Computed values

r²SCAN predicts that tetragonal Ta4V5 [I4/mmm] has a density of 11.68 g/cm³, a mean distance to the nearest neighbour of 2.637 Å, a lattice constant a of 9.448 Å, a lattice constant c of 3.117 Å and a mean distance from the V site to its 8 nearest neighbours of 2.685 Å. r²SCAN predicts that rhombohedral MgNiSn2O6 [R3] has a density of 6.180 g/cm³, a mean distance to the nearest neighbour of 2.037 Å, a lattice constant a of 5.255 Å, a lattice constant c of 14.04 Å and a mean distance from the Ni site to its 6 nearest neighbours of 2.106 Å. r²SCAN predicts that orthorhombic Pb2CdSnS4 [Imm2] has a density of 6.490 g/cm³, a mean distance to the nearest neighbour of 2.774 Å, a lattice constant a of 5.849 Å, a lattice constant b of 5.850 Å and a lattice constant c of 23.14 Å. PBEsol predicts that Hg2CuTi-type Mn2CoGe (uniaxial strain ∥ [110]: +1.2%) (remark: doubtful) has a density of 8.862 g/cm³, a mean distance to the nearest neighbour of 2.439 Å, a shortest distance from Mn to its first shell of neighbours of 2.438 Å, a longest distance from Mn to its first shell of neighbours of 2.460 Å and a mean transverse strain of -0.366 %. PBEsol predicts that orthorhombic Fe3Pd3Co2 [Pmmm] has a density of 10.05 g/cm³, a mean distance to the nearest neighbour of 2.553 Å, a lattice constant a of 3.679 Å, a lattice constant b of 3.725 Å, a lattice constant c of 7.289 Å and a mean distance from the Co site to its 12 nearest neighbours of 2.605 Å. r²SCAN gives monoclinic Sc2Hf2Pd9Pt3 [C2/m] a density of 13.07 g/cm³, a mean distance to the nearest neighbour of 2.801 Å, a lattice constant a of 7.969 Å, a lattice constant b of 7.956 Å, a lattice constant c of 8.911 Å and a β of the conventional cell of 116.5 °. r²SCAN gives cubic ZnRhTe [F-43m] ((110)-plane biaxial strain: -1.2%) a density of 8.606 g/cm³, a mean distance to the nearest neighbour of 2.637 Å, a shortest distance from Rh to its first shell of neighbours of 2.635 Å, a longest distance from Rh to its first shell of neighbours of 2.660 Å and a strain normal to the (110) plane of 1.595 %. PBEsol gives orthorhombic CdHgSSe [Pmm2] a density of 6.552 g/cm³, a mean distance to the nearest neighbour of 2.580 Å, a lattice constant a of 4.239 Å, a lattice constant b of 4.242 Å, a lattice constant c of 11.95 Å and a mean distance from the Hg site to its 4 nearest neighbours of 2.582 Å. HSE06 gives ZnGa2Se4 [Fd-3m] (-3% uniaxial strain along [110]) a density of 5.699 g/cm³, a mean distance to the nearest neighbour of 2.494 Å, a shortest distance from Ga to its first shell of neighbours of 2.551 Å, a longest distance from Ga to its first shell of neighbours of 2.629 Å and a mean transverse strain of 0.961 %. When unstrained ZnGa2Se4 (phase not stated) is measured, the density is 5.21 g/cm³ (structure assignment uncertain). r²SCAN predicts that Sn4ZnTe5 [R-3m] has a density of 6.434 g/cm³, a mean distance to the nearest neighbour of 3.102 Å, a lattice constant a of 4.420 Å, a lattice constant c of 53.91 Å and a mean distance from the Sn site to its 6 nearest neighbours of 3.163 Å. PBEsol gives trigonal Hf2TiW3C2 [P3m1] a density of 13.92 g/cm³, a mean distance to the nearest neighbour of 2.341 Å, a lattice constant a of 3.026 Å, a lattice constant c of 14.75 Å and a mean distance from the W site to its 3 nearest neighbours of 2.117 Å. r2SCAN+rVV10 gives monoclinic cobalt(III) chloride [C2/m] a density of 3.463 g/cm³, a mean distance to the nearest neighbour of 2.236 Å, a lattice constant a of 5.714 Å, a lattice constant b of 9.894 Å, a lattice constant c of 5.891 Å and a β of the conventional cell of 107.8 °.